Al2SbAs in Pmn21
functional: MACE-MPA-0 (machine-learned potential)
bulk elastic modulus: 62 GPa

In2AlP2As in P3m1
functional: GFN1-xTB (tight binding)
bulk elastic modulus: 63 GPa

LiBiBr$_{4}$ in C2/m
functional: PBE+D3(BJ)
bulk elastic modulus: 15 GPa

Zn$_{2}$HgS$_{3}$ in P3m1
functional: Stillinger-Weber (force field)
bulk elastic modulus: 85 GPa

Nb$_{2}$Mo$_{2}$CAs$_{3}$ in P3m1
functional: PET-MAD-S 1.6 (machine-learned potential)
bulk elastic modulus: 186 GPa

BaPbSn$_{2}$O$_{6}$ in P4/mmm
functional: SevenNet-0 (machine-learned potential)
bulk elastic modulus: 143 GPa

Cd$_{2}$Hg$_{2}$STe$_{3}$ in Pm
functional: PW91
bulk elastic modulus: 40 GPa

VWSi4 in C2/m
functional: PET-MAD-S 1.6 (machine-learned potential)
bulk elastic modulus: 197 GPa

Ga$_{5}$AlAs$_{5}$Sb in P3m1
functional: r²SCAN
bulk elastic modulus: 69 GPa

NbMo$_{3}$ in Cmmm
functional: GGA-PBEsol
bulk elastic modulus: 256 GPa

In2GaAlO6 in R3
functional: SevenNet-0 (machine-learned potential)
bulk elastic modulus: 156 GPa

TaMnAl$_{10}$ in P312
functional: PET-OMat-S (machine-learned potential)
bulk elastic modulus: 106 GPa